We ran LAK on r2SCAN geometries on an In atom (neighbours O at 2.11, 2.15, 2.17, 2.17, 2.21 and 2.34 Å; nearest metal Zn at 3.06 Å; 5.49 Å from the defect) at an O vacancy holding one H (charge 0; as H on metal; the missing O was bonded to 1 In and 3 Zn; nearest metals In at 1.6 Å, Zn at 2.2 Å, Zn at 2.3 Å, Zn at 3.0 Å and In at 3.2 Å) in amorphous InGaZnO4 (remark: not checked against measurements; a learned potential made the glass; it may ionize in a larger cell; the isotropic part lacks core polarization; this form is never the stable one in HSE06) and found that its Fermi contact term for ¹¹⁵In is 175 MHz, its principal value of A(¹¹⁵In) with the smallest magnitude is 171 MHz, its middle eigenvalue of the In-115 hyperfine matrix (ordered by magnitude) is 171 MHz and its ¹¹⁵In hyperfine interaction along the principal axis of strongest coupling is 184 MHz.
When an In atom (neighbours O at 2.07, 2.12, 2.21, 2.21, 2.25 and 2.37 Å; nearest metal Ga at 3.08 Å; 3.73 Å from the defect) at an O vacancy holding one H (charge 0; as H on metal; the missing O was bonded to 2 In, 1 Ga and 1 Zn; nearest metals Zn at 2.0 Å, In at 2.3 Å, In at 2.3 Å, Ga at 2.3 Å and Ga at 3.3 Å) in amorphous In-Ga-Zn oxide (In:Ga:Zn = 4:1:1) is calculated with LAK on r2SCAN geometries (remark: not checked against measurements; a learned potential made the glass; it may ionize in a larger cell; the isotropic part lacks core polarization; this form is never the stable one in HSE06), the Fermi contact term for ¹¹⁵In is 63.8 MHz, the principal value of A(¹¹⁵In) with the smallest magnitude is 63.2 MHz, the middle eigenvalue of the In-115 hyperfine matrix (ordered by magnitude) is 63.8 MHz and the ¹¹⁵In hyperfine interaction along the principal axis of strongest coupling is 64.5 MHz.
We ran r²SCAN on an In atom (neighbours O at 2.05, 2.10, 2.16 and 2.27 Å; nearest metal In at 3.13 Å; 2.23 Å from the defect) with the most spin in its sphere at an O vacancy (charge +1; the missing O was bonded to 4 In; nearest metals In at 1.9 Å, In at 2.2 Å, In at 2.3 Å, In at 2.6 Å and In at 3.6 Å) in a-In2O3 (remark: not checked against measurements; a learned potential made the glass; it may ionize in a larger cell; this method's Ga and In couplings were 30 to 70% too small in two measured radicals; the isotropic part lacks core polarization; this form is never the stable one in HSE06) and found that its Fermi contact term for ¹¹⁵In is 2028 MHz, its principal value of A(¹¹⁵In) with the smallest magnitude is 1957 MHz, its middle eigenvalue of the In-115 hyperfine matrix (ordered by magnitude) is 1959 MHz and its ¹¹⁵In hyperfine interaction along the principal axis of strongest coupling is 2167 MHz.
We ran HSE06 on r2SCAN geometries on an In atom (neighbours O at 2.09, 2.10, 2.13, 2.14 and 2.15 Å; nearest metal Ga at 3.30 Å; 5.22 Å from the defect) at an O vacancy (charge +1; the missing O was bonded to 1 In, 1 Ga and 2 Zn; nearest metals Zn at 2.1 Å, Zn at 2.1 Å, In at 2.5 Å, Ga at 2.9 Å and Ga at 3.2 Å) in amorphous In-Ga-Zn oxide (In:Ga:Zn = 3:1:2) (remark: not checked against measurements; a learned potential made the glass; it may ionize in a larger cell; this method's Ga and In couplings were 30 to 70% too small in two measured radicals; the isotropic part lacks core polarization; this form is never the stable one in HSE06) and found that its Fermi contact term for ¹¹⁵In is 175 MHz, its principal value of A(¹¹⁵In) with the smallest magnitude is 173 MHz, its middle eigenvalue of the In-115 hyperfine matrix (ordered by magnitude) is 174 MHz and its ¹¹⁵In hyperfine interaction along the principal axis of strongest coupling is 179 MHz.
When an In atom (neighbours O at 2.10, 2.11, 2.15, 2.25, 2.29 and 2.63 Å; nearest metal Ga at 3.12 Å; 4.17 Å from the defect) at an O vacancy (charge +1; the missing O was bonded to 2 In and 1 Ga; nearest metals In at 1.7 Å, Ga at 1.8 Å, In at 2.5 Å, Ga at 2.9 Å and Zn at 3.0 Å) in a-In–Ga–Zn–O with cation ratio In:Ga:Zn = 2:3:1 is calculated with r²SCAN (remark: not checked against measurements; a learned potential made the glass; this method's Ga and In couplings were 30 to 70% too small in two measured radicals; the isotropic part lacks core polarization; this form is never the stable one in HSE06), the Fermi contact term for ¹¹⁵In is 82.7 MHz, the principal value of A(¹¹⁵In) with the smallest magnitude is 78.0 MHz, the middle eigenvalue of the In-115 hyperfine matrix (ordered by magnitude) is 79.2 MHz and the ¹¹⁵In hyperfine interaction along the principal axis of strongest coupling is 91.0 MHz.
When an In atom (neighbours O at 2.10, 2.21, 2.28 and 2.46 Å; nearest metal Ga at 2.87 Å; 2.55 Å from the defect) with the most spin in its sphere at an O vacancy holding one H (charge 0; as H on metal; the missing O was bonded to 1 In and 2 Ga; nearest metals Ga at 1.9 Å, In at 2.6 Å, Ga at 2.7 Å, In at 3.0 Å and In at 3.6 Å) in amorphous In-Ga-Zn oxide (In:Ga:Zn = 1:2:1) is calculated with r²SCAN (remark: not checked against measurements; a learned potential made the glass; this method's Ga and In couplings were 30 to 70% too small in two measured radicals; the isotropic part lacks core polarization; this form is never the stable one in HSE06), the Fermi contact term for ¹¹⁵In is 7409 MHz, the principal value of A(¹¹⁵In) with the smallest magnitude is 7318 MHz, the middle eigenvalue of the In-115 hyperfine matrix (ordered by magnitude) is 7328 MHz and the ¹¹⁵In hyperfine interaction along the principal axis of strongest coupling is 7582 MHz.
We ran HSE06 on r2SCAN geometries on an In atom (neighbours O at 2.13, 2.15, 2.16, 2.17, 2.21 and 2.56 Å; nearest metal Ga at 3.03 Å; 4.56 Å from the defect) at an O vacancy (charge +1; the missing O was bonded to 1 In, 1 Ga and 1 Zn; nearest metals Ga at 1.6 Å, In at 2.3 Å, Zn at 2.6 Å, Ga at 3.4 Å and Zn at 3.5 Å) in a-In–Ga–Zn–O with cation ratio In:Ga:Zn = 2:1:1 (remark: not checked against measurements; a learned potential made the glass; this method's Ga and In couplings were 30 to 70% too small in two measured radicals; the isotropic part lacks core polarization; this form is never the stable one in HSE06) and found that its Fermi contact term for ¹¹⁵In is 43.6 MHz, its principal value of A(¹¹⁵In) with the smallest magnitude is 42.1 MHz, its middle eigenvalue of the In-115 hyperfine matrix (ordered by magnitude) is 42.4 MHz and its ¹¹⁵In hyperfine interaction along the principal axis of strongest coupling is 46.2 MHz.
We ran HSE06 on r2SCAN geometries on an In atom (neighbours O at 2.09, 2.12, 2.19, 2.28 and 2.32 Å; nearest metal Zn at 2.91 Å; 2.0 Å from the defect) at an O vacancy (charge +1; the missing O was bonded to 2 In and 1 Zn; nearest metals In at 1.9 Å, In at 2.0 Å, Zn at 2.1 Å, Zn at 3.4 Å and Zn at 3.4 Å) in non-crystalline In-Zn oxide of metal composition In:Zn = 1:1 (remark: not checked against measurements; a learned potential made the glass; it may ionize in a larger cell; this method's Ga and In couplings were 30 to 70% too small in two measured radicals; the isotropic part lacks core polarization; this form is never the stable one in HSE06) and found that its Fermi contact term for ¹¹⁵In is 658 MHz, its principal value of A(¹¹⁵In) with the smallest magnitude is 628 MHz, its middle eigenvalue of the In-115 hyperfine matrix (ordered by magnitude) is 632 MHz and its ¹¹⁵In hyperfine interaction along the principal axis of strongest coupling is 713 MHz.
We ran LAK on r2SCAN geometries on an In atom (neighbours O at 2.13, 2.14 and 2.15 Å; nearest metal Zn at 2.84 Å; 4.09 Å from the defect) with the most spin in its sphere at an O vacancy holding one H (charge 0; as H on metal; the missing O was bonded to 4 Zn; nearest metals Zn at 1.7 Å, Zn at 1.8 Å, Zn at 2.3 Å, Zn at 3.2 Å and Zn at 3.4 Å) in amorphous In-Zn oxide (In:Zn = 1:2) (remark: not checked against measurements; a learned potential made the glass; the isotropic part lacks core polarization; this form is never the stable one in HSE06) and found that its Fermi contact term for ¹¹⁵In is 5873 MHz, its principal value of A(¹¹⁵In) with the smallest magnitude is 5773 MHz, its middle eigenvalue of the In-115 hyperfine matrix (ordered by magnitude) is 5783 MHz and its ¹¹⁵In hyperfine interaction along the principal axis of strongest coupling is 6062 MHz.
When an In atom (neighbours O at 2.11, 2.12, 2.13, 2.15 and 2.19 Å; nearest metal Zn at 2.89 Å; 3.03 Å from the defect) at an O vacancy holding two H (charge +1; as two H on metals; the missing O was bonded to 1 Ga and 2 Zn; nearest metals Ga at 1.9 Å, Zn at 2.0 Å, Zn at 2.2 Å, Zn at 3.2 Å and Ga at 3.3 Å) in amorphous In-Ga-Zn oxide (In:Ga:Zn = 1:1:2) is calculated with HSE06 on r2SCAN geometries (remark: a learned potential made the glass; the structure isn't a minimum in HSE06; this method's Ga and In couplings were 30 to 70% too small in two measured radicals; the isotropic part lacks core polarization; this form is never the stable one in HSE06), the Fermi contact term for ¹¹⁵In is -30.6 MHz, the principal value of A(¹¹⁵In) with the smallest magnitude is -29.5 MHz, the middle eigenvalue of the In-115 hyperfine matrix (ordered by magnitude) is -30.7 MHz and the ¹¹⁵In hyperfine interaction along the principal axis of strongest coupling is -31.7 MHz.
We ran r²SCAN on an In atom (neighbours O at 2.04, 2.06, 2.12, 2.19 and 2.32 Å; nearest metal In at 3.26 Å; 6.12 Å from the defect) at an O vacancy holding one H (charge 0; as H on metal; the missing O was bonded to 2 In and 2 Ga; nearest metals Ga at 2.0 Å, In at 2.3 Å, Ga at 2.4 Å, In at 2.4 Å and Ga at 3.4 Å) in non-crystalline In-Ga oxide of metal composition In:Ga = 3:1 (remark: not checked against measurements; a learned potential made the glass; it may ionize in a larger cell; this method's Ga and In couplings were 30 to 70% too small in two measured radicals; the isotropic part lacks core polarization; this form is never the stable one in HSE06) and found that its Fermi contact term for ¹¹⁵In is 117 MHz, its principal value of A(¹¹⁵In) with the smallest magnitude is 114 MHz, its middle eigenvalue of the In-115 hyperfine matrix (ordered by magnitude) is 115 MHz and its ¹¹⁵In hyperfine interaction along the principal axis of strongest coupling is 123 MHz.